First-principles data

* the aqueous cleavage of the Si-C bond of Si(CH2SiH3)2(OH)-CH2SiH3 (a cluster model of SiC or SiCO) by acid hydrolysis with H3O⁺, 3 further explicit waters, etchant at 1 mol/L, dissociative path: LC-ωPBE-D3(BJ)/SMD//B3LYP-D4 (remark: this method missed its lab check; the change with temperature is unreliable; probably too high, as the hydronium must stay beside the bond) decadic logarithm of the Eyring–Polanyi rate per bond in s⁻¹ at 80 °C with etchant at 1 mol dm⁻³ -12.2, decadic logarithm of the Eyring–Polanyi rate per bond in s⁻¹ at 160 °C with etchant at 1 mol dm⁻³ -9.4